Computed values

Compound	System	Method	Remark	Result
subsurface H interstitial in Rh(100)	H coverage 15.5 atoms/nm² (9 per cell), most weakly bound atom at its most stable site 2.15–4.3 Å below the surface, the rest staying adsorbed	rev-vdW-DF2	-	h_H above the clean-surface top atomic plane -3.74 Å; shortest H–Rh distance 1.94 Å; distance between H and its nearest H neighbour in the adsorbed layer 5.11 Å; net Bader charge of H -0.06 e
bare W(110) slab	Cl atom (in Cl4W; bonded to W, and to W of the surface; one of 3 alike) of reacted WCl6 (split into Cl4W (on W) and 2 × Cl (on W)), areal coverage of 0.88 per square nanometer	PBEsol ΔSCF on r2SCAN+rVV10 geometries	its lab check passed, but had no case like this; other products may be lower	binding energy of the Cl 2p3/2 photoemission line (zero at the Fermi level, calibrated using one measured line) 199.09 eV
AlSb (F-43m) at a substitutional C doping level of 5.4×10²⁰ cm⁻³ (Sb-site dopant fraction x = 3.12%)	periodically arranged neutral impurities, cell dimensions from r2SCAN+rVV10 for the undoped crystal, no spin-orbit interaction	TASK on r2SCAN geometries	not checked against measurements	change in VBM energy due to doping, with the host atom cores as reference 0.062 eV; remaining spectral weight at the top of the valence band 95 %; projection of the VBM state onto C 0.8 %; change in CBM energy due to doping, with the host atom cores as reference 0.008 eV; conduction-band-edge spectral weight after doping 85 %; percentage contribution of carbon to the conduction band minimum (CBM) 3.1 %
Si vacancy near the interface of a pseudomorphically strained Si layer on Si0.75Ge0.25(001)	2.1 Å into the Si0.75Ge0.25 from interface 1, at a site bonded to 4 Si, Fermi level at the VBM of Si0.75Ge0.25, against Si	DFT (r2SCAN)	one site in one model; not checked against measurements	formation energy of the defect with charge q = -2 4.77 eV